DFT results

Formula & Space group & Case & Method & Remark & Energy of formation [eV] \\
\hline
MgCd2SSe2 & Immm & neutral Mg vacancy, 30-atom cell, from the pure elements & r2SCAN & - & 4.39 \\
TiRhCo$_2$ & P4/mmm, tetragonal & neutral vacant titanium site (VTi), 32-atom simulation cell, with respect to the elemental phases & r2SCAN+rVV10 & doubtful: the cells may be in different spin or electronic states, so their differences needn't come from the stated change & 0.69 \\
ordered Mg$_{0.5}$Hg$_{0.5}$S & R$\bar{3}$m, rhombohedral & neutral interstitial sulfur (S$_\text{i}$), 28-atom simulation cell, with respect to the elemental phases & PBEsol & - & 1.06 \\
YZr2Pd9 & P4/mmm & neutral Zr-on-Pd antisite (site 1 of 4), 24-atom cell, from the pure elements & PBEsol & - & 3.15 \\
Hf$_3$S$_4$Te$_2$ & P$\bar{3}$m1, trigonal & neutral vacant tellurium site (VTe), 36-atom simulation cell, with respect to the elemental phases & rev-vdW-DF2 & doubtful: it includes the strain energy of another functional's geometry & 3.05 \\
Sr2CuZn2Sb3 & P63/mmc & neutral Zn-on-Cu antisite, 48-atom cell, from the pure elements & HSE06 & doubtful: it includes the strain energy of another functional's geometry & 0.58 \\
Zr$_2$RuZn$_3$ & R$\bar{3}$m, rhombohedral & neutral vacant zinc site (VZn), 24-atom simulation cell, with respect to the elemental phases & r2SCAN & - & 2.13 \\
YGa$_5$Al & P4/mmm, tetragonal & neutral gallium antisite on the yttrium site (GaY), 28-atom simulation cell, with respect to the elemental phases & r2SCAN & - & 2.93 \\
TiRh4Al3 & P4/mmm & neutral Al vacancy (site 3 of 3), 32-atom cell, from the pure elements & r2SCAN & - & 2.03 \\
Ca$_6$MgGa & I4/mmm, tetragonal & neutral vacant magnesium site (VMg), 32-atom simulation cell, with respect to the elemental phases & BEEF-vdW & doubtful: it includes the strain energy of another functional's geometry & 0.37 \\
CaMg$_8$Al$_4$ & C2/m, monoclinic & neutral oxygen at an interstitial site (O$_\text{i}$), 26-atom simulation cell, with respect to the elemental phases & HSE06 & doubtful: it includes the strain energy of another functional's geometry & -4.74 \\
LiB$_6$C & Amm2, orthorhombic & neutral vacant boron site (VB) (site 3 of 5), 64-atom simulation cell, with respect to the elemental phases & rev-vdW-DF2 & doubtful: it includes the strain energy of another functional's geometry & 4.92 \\
ZrPd$_3$ & I4/mmm, tetragonal & neutral vacant palladium site (VPd) (site 2 of 2), in the zirconium-rich limit, using a cell of 32 atoms & r2SCAN & - & 1.10 \\
K$_2$LaO$_6$I & Fm$\bar{3}$m, cubic & neutral vacant oxygen site (VO), 40-atom simulation cell, with respect to the elemental phases & N12 & - & 2.23 \\
RbAuC$_2$ & P4/mmm, tetragonal & neutral copper at an interstitial site (Cu$_\text{i}$), 32-atom simulation cell, with respect to the elemental phases & r2SCAN & - & 1.61 \\
La$_2$ScPt$_4$Ga$_3$ & P$\bar{4}$m2, tetragonal & neutral scandium antisite on the platinum site (ScPt) (site 2 of 3), 30-atom simulation cell, with respect to the elemental phases & MACE-MPA-0 (machine-learned potential) & - & 0.72 \\